First-principles data

vacuum-separated ZrO₂ (211) slab containing 3 cation planes and constructed from the antipolar orthorhombic structure (space group Pbca), indexed on a 10.1 × 5.3 × 5.1 Å cell, bare / r2SCAN+rVV10 (remark: not checked against measurements) / layer-averaged cation Bader charge (cation layer 1 from the surface, mean of top and bottom): 2.65 e / layer-averaged cation Bader charge (cation layer 2 from the surface, mean of top and bottom): 2.68 e
isolated slab with 5 metal-atom layers built from bulk P21/c HfO₂ in the (111) orientation, with 1 × (3 O replaced by 2 N) on each face per 49 Å² cell / r2SCAN+rVV10 (remark: not checked against measurements) / layer-averaged cation Bader charge (cation layer 1 from the surface, mean of top and bottom): 2.53 e / layer-averaged cation Bader charge (cation layer 2 from the surface, mean of top and bottom): 2.63 e / layer-averaged cation Bader charge (cation layer 3 from the surface, mean of top and bottom): 2.65 e
T-phase (P42/nmc) Hf₀.₅Zr₀.₅O₂ (100) film with 8 layers of metal ions and vacuum on both sides, indexed on a 3.6 × 3.6 × 5.2 Å cell, Hf and Zr in alternate planes, at +1.5% biaxial strain, bare / r2SCAN+rVV10 (remark: not checked against measurements; the film left that phase as it relaxed, and what it became depends on the search) / layer-averaged cation Bader charge (cation layer 1 from the surface, mean of top and bottom): 2.61 e / layer-averaged cation Bader charge (cation layer 2 from the surface, mean of top and bottom): 2.64 e / layer-averaged cation Bader charge (cation layer 3 from the surface, mean of top and bottom): 2.65 e / layer-averaged cation Bader charge (cation layer 4 from the surface, mean of top and bottom): 2.66 e